At the DFT-PBEsol level, Ti adatom on Ti(0001), ε_biax = −3% (remark: the clean slab's structure differs between functionals) shows a distance to the nearest Ti atom (at its lowest site) of 2.30 Å, a height above the clean surface's outermost atom (at its lowest site) of 1.50 Å and a magnitude of its Hirshfeld spin moment (at its lowest site) of 0.98 μB.